Simulation summary

With LAK on r2SCAN geometries, we obtain for an O atom (bonded to 2 Ga and 1 Zn at 1.84 to 2.14 Å) in amorphous InGaZnO4 with a low mass density of 5.24 g cm⁻³ (no defects, quench #2) (remark: such values missed their lab check; a learned potential made the glass) an electric quadrupole coupling constant C_Q of the O-17 nucleus of -5.24 MHz.